compound & space group & case & method & result \\
\hline
Mg$_{5}$SrP$_{4}$ & P$\bar{3}$m1 & - & r²SCAN & enthalpy of formation -0.96 eV/atom \\
PbSiGe2 & Amm2 & - & r²SCAN & unit-cell edge length a 4.144 Å; length of lattice vector b 8.411 Å; c lattice constant 11.98 Å; calculated density 6.053 g/cm³; ⟨d$_{NN}$⟩ 2.491 Å; shortest center-to-vertex distance in the Si coordination polyhedron 2.402 Å \\
VNbTaN$_{3}$ & P3m1 & +1% equibiaxial strain in (0001) & PBEsol+DMFT & largest paramagnetic-state d-shell local moment at long times 0.048 μ_B; largest instantaneous d-electron local moment 1.691 μ_B; quasiparticle mass enhancement 1/Z 1.141 \\
ZrVS2Se2 & P-6m2 & - & rVV10 & volume per atom 22.0 Å^3/atom \\